First-principles data

Formula	Symmetry	Case	Theory	Result
CoPd	C2/m	(001) surface, 8.7 Å film	PBEsol	mean distance to the nearest neighbour 2.488 Å; distance between the film's outermost nuclei 7.287 Å; shortest distance between two atoms 2.428 Å
In2Ga3As5	I-4m2	(100) surface, 8.2 Å film	PBEsol	mean distance to the nearest neighbour 2.482 Å; distance between the film's outermost nuclei 6.786 Å; shortest distance between two atoms 2.420 Å
BaSrPI	R3m, rhombohedral	(11-20)-oriented surface, 4.6 Å thick layer	PBEsol	mean distance to the nearest neighbour 2.962 Å; distance between the film's outermost nuclei 2.635 Å; shortest distance between two atoms 2.815 Å
ordered In0.5Al0.5N	P3m1, trigonal	(11-20)-oriented surface, 6.6 Å thick layer	PBEsol	mean distance to the nearest neighbour 1.932 Å; distance between the film's outermost nuclei 5.534 Å; shortest distance between two atoms 1.783 Å
HfSn2Te3S2Se	-	sheet	PBEsol	mean distance to the nearest neighbour 2.702 Å; height between the outermost atoms 3.919 Å; lattice constant a 3.717 Å; lattice constant b 20.66 Å; mean distance from S to its 3 nearest neighbours 2.578 Å; mean distance from Te to its 3 nearest neighbours 2.914 Å
KAuS	Cmcm, orthorhombic	(1 0 0)-oriented surface, 6.3 Å thick layer	r2SCAN	mean distance to the nearest neighbour 2.598 Å; distance between the film's outermost nuclei 3.419 Å; shortest distance between two atoms 2.327 Å
Ga2TeSe	R3m	sheet, 4 layers	PBE+D3(BJ)	mean distance to the nearest neighbour 2.517 Å; height between the outermost atoms 29.23 Å; mean spacing of the layers 8.108 Å
ordered Mg0.5Cd0.5Se	R3m, rhombohedral	(11-20)-oriented surface, 4.3 Å thick layer	PBEsol	mean distance to the nearest neighbour 2.522 Å; distance between the film's outermost nuclei 2.604 Å; shortest distance between two atoms 2.500 Å
zirconium (Zr)	-	(10-10) film, around 11 angstroms thick, outermost zirconium swapped out for tantalum	PBEsol	mean distance to the nearest neighbour 2.924 Å; height between the outermost atoms 8.251 Å; distance from a replaced site to the nearest atom of the rest of the film 2.856 Å
MoNiSi	F-43m, cubic	(1 1 0)-oriented surface, 3.9 Å thick layer	PBEsol	mean distance to the nearest neighbour 2.329 Å; distance between the film's outermost nuclei 2.099 Å; shortest distance between two atoms 2.301 Å
Bi4Sb2Se6Te3	-	sheet	PBE	mean distance to the nearest neighbour 2.897 Å; height between the outermost atoms 7.263 Å; lattice constant a 7.327 Å; lattice constant b 12.68 Å; mean distance from Bi to its 6 nearest neighbours 3.074 Å; mean distance from Sb to its 6 nearest neighbours 3.008 Å
HfC	-	(001) film, about 12 Å thick, with Ti for the outermost Hf	PBE	mean distance to the nearest neighbour 2.202 Å; height between the outermost atoms 9.143 Å; distance from a replaced site to the nearest atom of the rest of the film 2.086 Å
TiTa3C3	R3m	(11-20) surface, 4.6 Å film	LDA	mean distance to the nearest neighbour 2.038 Å; distance between the film's outermost nuclei 3.057 Å; shortest distance between two atoms 1.989 Å
magnesium stannide (Mg2Sn)	-	(111) film, around 12 angstroms thick, outermost magnesium swapped out for indium	PBE	mean distance to the nearest neighbour 2.974 Å; height between the outermost atoms 10.38 Å; distance from a replaced site to the nearest atom of the rest of the film 3.020 Å
TiC	P63/mmc	(0001) surface, 12.9 Å film	PBE	mean distance to the nearest neighbour 2.081 Å; distance between the film's outermost nuclei 10.65 Å; shortest distance between two atoms 2.070 Å
TiMoN	Imma, orthorhombic	(1 1 0)-oriented surface, 7.4 Å thick layer	PBEsol	mean distance to the nearest neighbour 1.979 Å; distance between the film's outermost nuclei 5.990 Å; shortest distance between two atoms 1.851 Å
Ge2BiSbTe5	Cm, monoclinic	(0 1 0)-oriented surface, 6.1 Å thick layer	PBEsol	mean distance to the nearest neighbour 2.762 Å; distance between the film's outermost nuclei 3.631 Å; shortest distance between two atoms 2.678 Å
FeCoTe2	Imm2, orthorhombic	(1 0 0)-oriented surface, 7.9 Å thick layer	PBEsol	mean distance to the nearest neighbour 2.435 Å; distance between the film's outermost nuclei 6.320 Å; shortest distance between two atoms 2.311 Å
AlGa3P2Br2	-	sheet	PBEsol	mean distance to the nearest neighbour 2.452 Å; height between the outermost atoms 8.751 Å; lattice constant a 3.585 Å; lattice constant b 4.908 Å; mean distance from Al to its 4 nearest neighbours 2.407 Å; mean distance from Ga to its 4 nearest neighbours 2.517 Å
Na4SbVAs4	I222, orthorhombic	(0 1 0)-oriented surface, 7.0 Å thick layer	PBE	mean distance to the nearest neighbour 2.635 Å; distance between the film's outermost nuclei 7.627 Å; shortest distance between two atoms 2.286 Å
Au2Ag	Immm, orthorhombic	(0 1 0)-oriented surface, 6.1 Å thick layer	PBEsol	mean distance to the nearest neighbour 2.844 Å; distance between the film's outermost nuclei 4.035 Å; shortest distance between two atoms 2.837 Å
CoFe	Cmmm	(010) surface, 6.1 Å film	PBE	mean distance to the nearest neighbour 2.417 Å; distance between the film's outermost nuclei 4.082 Å; shortest distance between two atoms 2.384 Å
NbS2	R-3m	sheet, 4 layers	PBE+D3(BJ)	mean distance to the nearest neighbour 2.467 Å; height between the outermost atoms 20.97 Å; mean spacing of the layers 5.952 Å
cesium hexabromoselenate (Cs2SeBr6)	Fm-3m, cubic	(1 1 1)-oriented surface, 18.5 Å thick layer	r2SCAN	mean distance to the nearest neighbour 2.865 Å; distance between the film's outermost nuclei 15.59 Å; shortest distance between two atoms 2.584 Å